## cubic Ga$_{4}$P$_{3}$N in Pm-3m
r²SCAN results
remark: doubtful: the cell and its end members may not have kept one structure
energy of mixing from GaN and GaP in the Fm-3m structure: 279.1 meV/atom

## cubic Ga$_{4}$PN$_{3}$ in Pm-3m
r²SCAN results
remark: doubtful: the cell and its end members may not have kept one structure
energy of mixing from GaN and GaP in the Fm-3m structure: 407.2 meV/atom